{"formula": "monoclinic HfO2(-111) hydroxylated to 2.3 OH/nm² at terminal sites and 2.3 OH/nm² at bridging sites", "case": "tetrakis(ethylmethylamido)hafnium adsorbed, cell footprint 1.31 nm², gas pressure set to 10 Pa", "xc": "transition-state theory on r2SCAN+rVV10", "remark": "not checked against measurements", "log10 of the fractional coverage of physisorbed or chemisorbed intact molecules in equilibrium with the gas at 250 °C, not counting reactions": 0.0}